First-principles data

amorphous SiO2 with 4.1 OH per 100 Å² of surface, H2 adsorbed on a full inhibitor layer of butylphosphonic acid (bound by BuPO3H2 + OH* → PC4H10O3* + H2O; 3.4 per nm²), 1.45 nm² cell | optB88-vdW//r2SCAN+rVV10 (remark: r2SCAN+rVV10 missed its lab check on layers' densities and losses; one patch of a glass that a learned potential made; the slab has a lower form) | E_ads of the molecule (negative = bound) -0.18 eV